Computed values

compound; space group; system; functional; remark; result
(100)-oriented Si₀.₅Ge₀.₅ with a bare surface (tilted dimers, p(2×2) superstructure); -; "F atom (in FN; bonded to N) of reacted NF3 (split into FN (on Ge and Si), F (on Si) and F (on Ge)), at a coverage of 0.82/nm²"; HSE06 ΔSCF on r²SCAN+rVV10 geometries; "not checked against measurements; one random arrangement of the alloy; other products may be lower; less sure, as electrons probably drifted into a level that the hole pulls down"; F 1s XPS chemical shift referenced to the F atom bonded to N in the free NF₃ molecule -5.36 eV
rearranged form of bare monoclinic ZrO2(001), after replacing 11.2 O per nm² by S; -; 1.07 nm^2 surface supercell; r²SCAN+rVV10; a rebuilt layer, which a real surface needn't reach; "vacuum-referenced VBM of the slab's upper half -7.10 eV; lowest unoccupied state in the upper half of the slab, referenced to the vacuum level -5.35 eV"
an SnS-type monolayer of PbGeTe2 (Ge and Te above, Pb and Te below); -; in a form with no polar shift, on the polar form's lattice; r²SCAN+rVV10; not checked against measurements; energy measured from that of the polar phase 151.70 meV per 4-atom cell
surface reaction cod* → cyclo[CCH₂CH₂CHCHCH₂CH₂CH]* + H* on the (100) facet of Rh; -; cod: 1,5-cyclooctadiene; r²SCAN+rVV10//rev-vdW-DF2; not checked against measurements; ΔE of reaction with adsorbates at infinite separation -0.52 eV
NbAl₃ (niobium trialuminide); I4/mmm, #139; D0₂₂, uniaxial tension along [111], other stresses relaxed; r²SCAN; -; "volume change at 1% tensile strain 0.7 %; volume change at 2.5% tensile strain 1.7 %; volume change at 5% tensile strain 3.5 %; volume change at 7.5% tensile strain 5.4 %; volume change at 10% tensile strain 7.2 %; volume change at 12.5% tensile strain 8.9 %"
3C-silicon carbide; -; B(C)-V(C) associate, 3C polytype, charge 0, spin 1/2, about Cs symmetry, nucleus: Si with 3 C at 1.87 to 1.92 Å, with the most spin; HSE06; the isotropic part lacks core polarization; "²⁹Si HFC A_xx (principal value of smallest magnitude) -137 MHz; median-magnitude eigenvalue of A(²⁹Si) -140 MHz; ²⁹Si principal hyperfine coupling constant of largest magnitude -201 MHz"
HfZrO₄ (HZO); Pc, #7; Nᵢ center, M_tot = 0 μ_B at q = +3, M_tot = 1 μ_B at q = +2, metastable state at q = +2; DD-r²SCAN; -; "ΔQ (+3/+2) 6.64 amu^½ Å; maximum atomic displacement between charge states +3 and +2 1.01 Å"
bare ZrN(100) following bromine adsorption, 7.2 × 10¹⁴ cm⁻² Br added; -; removal of one surface atom as ZrBr(g), 0.84 nm^2 surface supercell; r²SCAN+rVV10; "not checked against measurements; an upper bound"; lowest-energy removal cost among the sites examined, any ligands taken off the surface 7.95 eV
diamond (111) slab with every top-layer C capped by a single H; -; those unreacted C-H bonds that were held in place (11 per cell) around the step C-H* + MoO2Cl2 → C-MoO2Cl* + HCl, supercell cross-section 0.9 nm²; finite-field PBEsol; "not checked against measurements; each bond is taken as a local mode"; pre-reaction IR intensity summed over their stretching modes, with the field perpendicular to the surface 140 km/mol
sapphire (aluminum oxide); -; Pt(Al) center, charge 0, spin 1/2, about C1 symmetry, nucleus: O with 3 Al at 1.84 to 1.99 Å and 1 Pt at 2.00 Å, 2.0 Å from the atom with the most spin, mean of 2 alike; r²SCAN on HSE06 geometries; in a test radical the isotropic part was over 25% off the all-electron value; "¹⁷O hyperfine coupling (A_xx + A_yy + A_zz)/3 -11.3 MHz; ¹⁷O anisotropic HFCC A_aniso (A∥ = A_iso + 2A_aniso) -2.97 MHz"
NbSi₂ (niobium disilicide); P6₂22, #180; isolated [101̄0] nanowire with a diameter of 0.82 nm, made, 30-atom Nb₁₀Si₂₀ repeat unit; r²SCAN; "not checked against measurements; magnetic here, unlike the bulk, perhaps spuriously"; "excess energy with respect to bulk at 0 K 0.903 eV atom⁻¹; excess energy normalized by the nominal surface area at 0 K 2.02 J/m2"
β-MoSi2; P6222; interstitial P; r²SCAN; may be far off, from a poor partition; "Bader charge of the P atom in charge state +3 -2.36 e; Bader charge of the P atom in charge state +1 -1.47 e"
COOH on O-precovered Ru(101̄5) (8.9 O/nm²); -; cell cross-section 1.35 nm^2; r²SCAN+rVV10//rev-vdW-DF2; "the same calculation in rev-vdW-DF2 missed its lab check on clean surfaces; the search may have missed a lower arrangement of the layer"; "ΔE_form with H₂O, CH₄ and H₂ gases as the energy reference 1.59 eV; change in E_ads with respect to the pristine surface (positive = less strongly bound) 0.72 eV"
α-quartz silica; -; Hg(Si) center, charge -1, spin 1/2, about C2 symmetry, nucleus: O with 2 Si at 1.62 to 1.63 Å, 4.41 Å from the atom with the most spin, mean of 2 alike; PBEsol on HSE06 geometries; -; "¹⁷O hyperfine coupling (A_xx + A_yy + A_zz)/3 -0.25 MHz; ¹⁷O anisotropic HFCC A_aniso (A∥ = A_iso + 2A_aniso) -2.89 MHz; electric quadrupole interaction constant eQV_zz/h of O-17 -4.64 MHz; Voronoi spin population of the atom 0.016 electrons"
diffusion of the pair of substitutional Ti and a vacancy on Si sites along the (114)[1-10] symmetric tilt grain boundary in C11b WSi2; -; -; RPBE; not checked against measurements; segregation energy relative to the same defect in bulk WSi₂ (negative = favourable) -2.56 eV
HI on CH₂CHCH₂/Ir(111) at a precoverage of 2.9 CH₂CHCH₂/nm²; -; cell cross-section 1.03 nm^2; rev-vdW-DF2; an adsorbed state may be short-lived; "net adsorbate charge (Bader partitioning of the electron density) -0.33 e; adsorption-induced work function change 1.00 eV; highest harmonic wavenumber of the adsorbate 1073 1/cm"
gaseous Si2H6; -; name: disilane; G0W0@ωB97X-D3(BJ)//ωB97X-D3(BJ); -; "ionisation energy of occupied level 1, counted from the highest, degenerate levels grouped 10.8 eV; ionisation energy of occupied level 2, counted from the highest, degenerate levels grouped 12.4 eV; ionisation energy of occupied level 3, counted from the highest, degenerate levels grouped 13.1 eV; ionisation energy of occupied level 4, counted from the highest, degenerate levels grouped 17.2 eV; ionisation energy of occupied level 5, counted from the highest, degenerate levels grouped 18.9 eV"
reaction of Ti(CH₃)Cl₃ with CH₃OH to form Ti(CH₃O)(CH₃)Cl₂ and HCl in the gas phase; -; -; transition-state theory with Eckart tunneling on CCSD(T)//ωB97X-D3(BJ); "the same calculation in ωB97M-V missed its lab check on rates; its basis overbinds saddles with such heavy atoms, so the barrier is probably too low"; "log₁₀[k_∞(100 °C)/(cm³ molec⁻¹ s⁻¹)] -16.8; log₁₀[k_∞(200 °C)/(cm³ molec⁻¹ s⁻¹)] -16.2; log₁₀[k_∞(300 °C)/(cm³ molec⁻¹ s⁻¹)] -15.8; log₁₀[k_∞(400 °C)/(cm³ molec⁻¹ s⁻¹)] -15.5"
TiAl₃ (titanium trialuminide); I4/mmm, #139; diffusion of interstitial I, at the energy minimum I displaces one Al atom and sits on its lattice site; r²SCAN+rVV10 on rescaled r²SCAN geometries; "not checked against measurements; the lowest interstitial has a host atom off its site, which may take a high barrier to reach; a lower, broken-up form of the interstitial isn't counted; the small cell strains the saddle, raising its energy; a lower path may have been missed; reaching this path from the most stable site may cost more"; "diffusion barrier in the (001) plane without zero-point correction 2.35 eV; migration energy E_m within the (001) plane including r2SCAN ZPE 2.34 eV"
diamond cubic silicon; Fd3̄m, #227; S(Si)-Sn(Si) associate, lowest-energy structure taken separately for each charge; DD-r²SCAN; -; "lowest eigenvalue of the elastic dipole tensor in charge state 0 (positive for lattice expansion) 3.4 eV; median of the three elastic dipole tensor eigenvalues for the defect with charge 0 (positive when the crystal tends to expand) 7.3 eV; largest principal value of the elastic dipole tensor in charge state 0 (positive for lattice expansion) 7.3 eV"
reaction Ni(CH₂CHCH₂)* + H* → Ni* + CH₃CHCH₂* on Ni(111); -; -; harmonic transition-state theory on RPBE//rev-vdW-DF2; "the saddle is only one stage's, and another may be higher; DFT didn't follow the whole path"; "log10 of the forward rate constant in site⁻¹ s⁻¹ at 200 °C and unit coverages 0.6; log10 of the forward rate constant in site⁻¹ s⁻¹ at 300 °C and unit coverages 2.7; log10 of the forward rate constant in site⁻¹ s⁻¹ at 400 °C and unit coverages 4.1; common logarithm of the rate constant of the back reaction in s⁻¹ per site, at 300 °C and unit coverages 9.5"
ZnS (zinc sulphide); F4̄3m, #216; N substituting for S at the S core of a 30° Shockley partial, Burgers vector 1/6⟨112⟩, line along ⟨110⟩, glide plane (111), core structure: glide set, unreconstructed, one defect per 15.2 Å of line; r²SCAN; this method missed its lab check in Si; defect–dislocation binding energy for q = 0, positive for attraction 1.02 eV
the gas-phase ligand exchange Ni(tmeda)Cl2 + SiH2I2 → Ni(tmeda)ClI + SiH2ClI; -; tmeda: tetramethylethylenediamine; r²SCAN-D4//ωB97X-D3(BJ); not checked against measurements; H(products) − H(reactants) at 298 K -29.2 kJ/mol
a-In–Ga–Zn–O with cation ratio In:Ga:Zn = 3:1:1; -; "Ga atom (bonded to 4 O; to 5 O without the defect; 3.86 Å from the defect) at an O vacancy holding two H (charge 0; as two H on metals; the missing O was bonded to 2 In and 1 Ga; nearest metals In at 1.8 Å, Ga at 2.0 Å, In at 2.9 Å, Zn at 3.1 Å and In at 3.3 Å)"; r²SCAN; "not checked against measurements; a learned potential made the glass; includes a lasting rearrangement of the glass; with the core hole its sign may differ"; "Ga 1s BE shift (initial state only) vs. mean Ga BE of the defect-free film 0.61 eV; Ga 1s binding energy shift in the initial-state approximation, relative to the same atom without the defect 0.58 eV"